First-principles data

- activated complex of the insertion Nb(CH$_{3}$)$_{3}$Cl$_{2}$(g) + SiCl$_{2}$(g) → Nb(SiCl$_{2}$CH$_{3}$)(CH$_{3}$)$_{2}$Cl$_{2}$(g), S = 0 pathway: ωB97X-D3(BJ) Nb-C distance (breaking bond) 2.15 Å, Nb-C Mayer bond order (breaking bond) 1.10, Nb-Si distance (forming bond) 3.99 Å, Nb-Si Mayer bond order (forming bond) 0.03, Si-C distance (forming bond) 3.53 Å, Si-C Mayer bond order (forming bond) 0.00
- gaseous NbPhCl4⁻, doublet, anion of: tetrachloro(phenyl)niobium: ωB97X-D3(BJ) Nb-C distance (center to ligand) 2.139 Å, shortest Nb-Cl distance (center to ligand) 2.329 Å, longest Nb-Cl distance (center to ligand) 2.409 Å, smallest C-Nb-Cl angle 90 degrees, largest C-Nb-Cl angle 113 degrees, smallest Cl-Nb-Cl angle 90 degrees